Computed values

[r2SCAN+SOC] Ni4Cu4Zn in I4/mmm, Pd substituting for Cu, 1 in 12: average DOS within approximately ±0.4 eV of the Fermi level = 1.002 states/eV per atom
[WC] orthorhombic AuKSe (010) in Cmcm, d_slab = 4.1 Å: surface energy σ = 0.26 J/m²
[DSH] monoclinic Hf4Ca3SrO12 in Pm: computed maximum gap around the Fermi energy = 7.539 eV, computed energy gap between occupied and unoccupied states = 7.539 eV
[r²SCAN] trigonal Bi2Sr3 (11-20) in P-3m1, d_slab = 8.4 Å: conduction band minimum below the vacuum level = 2.97 eV
[LDA] triclinic Bi2SnAu2 in P-1, Hg substitutional on Au (HgAu) (7-fold site), site fraction 1/12 (remark: doubtful: it includes the strain energy of another functional's geometry): substitutional energy = -0.26 eV
[PBEsol] cubic CoMnNbHf in F-43m, neutral Hf vacancy defect (VHf), 32-atom supercell, referenced to the pure elements: formation enthalpy = 3.52 eV
[r2SCAN+rVV10] paratellurite (TeO2), Cu substitutional on Te (CuTe), site fraction 1/16 (remark: doubtful: it includes the strain energy of another functional's geometry): substitutional energy = 3.68 eV
[r²SCAN] ScNbRuRh in F-43m, neutral Nb-on-Rh antisite, 32-atom cell, from the pure elements: formation enthalpy = 0.79 eV
[r²SCAN] BaAu2Ga2 in I4/mmm, Ag substituting for Au, 1 in 10: substitutional energy = 0.88 eV
[HISS] Ti6AuGa5 in Immm, (001) surface, 17.7 Å film (remark: doubtful: it includes the strain energy of another functional's geometry): surface energy σ = 1.89 J/m²
[PBEsol] Mg5Rh6Sn in Cmmm, (010) surface, 6.6 Å film: surface energy σ = 1.81 J/m²
[HSE06] monoclinic Al3PAs2 in Pm, Te substitutional on P (TeP) (site 1 of 2), site fraction 1/8: computed maximum gap around the Fermi energy = 1.930 eV, computed energy gap between occupied and unoccupied states = 0.000 eV
[HSE06+D3(BJ)] Pd2Te2SeS, sheet (remark: doubtful): WF = 6.15 eV
[PBEsol+U] Cs2NpBr6 in Fm-3m: maximum spin magnetic moment on a single atom = 3.435 μB
[PBEsol] monoclinic Al2Ni5Ge in C2/m, As substitutional on Ge (AsGe), site fraction 1/4: average DOS within approximately ±0.4 eV of the Fermi level = 0.571 states/eV per atom
[HSE06] YPdNiIn, (110) film, about 9 Å thick, with Sn for the outermost In: WF = 3.22 eV